GaAlAs2 (P-4m2) with Si on 6.25% of the Ga sites (6.8×10²⁰ cm⁻³), ordered alloy, periodic array of neutral dopants, at the undoped r2SCAN lattice, no spin-orbit coupling by LAK on r2SCAN geometries (remark: the same calculation in HSE06 missed its lab check) -> calculated energy gap change due to doping, between the band edges of host character -0.067 eV
4H-SiC (P63mc) at a substitutional Se doping level of 7.6×10²⁰/cm³ (1.56% of C lattice sites), ordered neutral dopants, h site next to 4 Si, undoped-host r2SCAN lattice, site symmetry Cs, no SOC by DFT (r2SCAN) (remark: not checked against measurements; another form is close in energy, and other methods may prefer it; other states lie between the host-like edges) -> calculated energy gap change due to doping, between the band edges of host character -0.033 eV
InSb (F-43m) with Se replacing 3.12% of the Sb atoms (4.5×10²⁰ cm⁻³), neutral dopants in a periodic supercell, lattice constants fixed at the undoped r2SCAN+rVV10 values, without SOC by HSE06 on r2SCAN geometries (remark: this method missed its lab check) -> calculated energy gap change due to doping, between the band edges of host character -0.127 eV
2H-MoTe2 (P63/mmc) with I on 1% of the Te sites (2.6×10²⁰ cm⁻³), bulk layered crystal, periodic array of neutral dopants, at the undoped r2SCAN+rVV10 lattice, no spin-orbit coupling by LAK on r2SCAN+rVV10 geometries (remark: the same calculation in HSE06 missed its lab check) -> calculated energy gap change due to doping, between the band edges of host character -0.014 eV
CdTe (F-43m) with Li replacing 3.12% of the Cd atoms (4.5×10²⁰ cm⁻³), neutral dopants in a periodic supercell, lattice constants fixed at the undoped r2SCAN+rVV10 values, without SOC by LAK on r2SCAN geometries (remark: the same calculation in HSE06 missed its lab check) -> calculated energy gap change due to doping, between the band edges of host character 0.057 eV
Zn2SnO4 (P4122) with H on 6.25% of the O sites (3.1×10²¹ cm⁻³), periodic array of neutral dopants, site beside 3 Zn and 1 Sn, at the undoped r2SCAN lattice, site symmetry 1, no spin-orbit coupling by HSE06 on r2SCAN geometries (remark: not checked against measurements; its carriers are neither clearly free nor bound) -> calculated energy gap change due to doping, between the band edges of host character 0.316 eV
Cd-doped GaAlAs$_2$ (P-4m2, 1.4×10²¹ cm⁻³, 12.5% of Al sites substituted), ordered alloy supercell, periodic charge-neutral doping, pristine r2SCAN lattice constants, SOC not included by HSE06 on r2SCAN geometries (remark: this method missed its lab check) -> calculated energy gap change due to doping, between the band edges of host character -0.136 eV
AlP (F-43m) with C replacing 1.56% of the Al atoms (3.8×10²⁰ cm⁻³), periodically repeated neutral dopants, lattice constants fixed at the undoped r2SCAN values, no SOC by LAK on r2SCAN geometries (remark: not checked against measurements; other states lie between the host-like edges) -> calculated energy gap change due to doping, between the band edges of host character -0.024 eV